1. Ba,W-codoped polar orthorhombic HfO2 (Pca2₁) with 3.12% Ba and 3.12% W on the cation sites, zero external stress, random alloy modelled by one Hf30BaWO64 SQS: r²SCAN+rVV10 mean net Bader charge of Ba 1.53 e, mean net Bader charge of Hf 2.73 e, mean net Bader charge of W 3.13 e, mean net Bader charge of O -1.35 e